DFT results

With r2SCAN+rVV10, we obtain for neutral antisite Co on the Al sublattice in L21 HfCo2Al (32-atom cell) a DOS within ~0.4 eV of EF of 0.457 states/eV per atom, a spin polarization near the Fermi level of 37.18 %, a net magnetic moment of the simulation cell (spin only) of 10.46 μ_B and a largest atomic spin magnetic moment of 1.972 μ_B.
Calculations on a Cd-on-Mg substitution in BaSr2Mg in No. 12 (1 in 8) with WC yield a DOS within ~0.4 eV of EF of 1.006 states/eV per atom.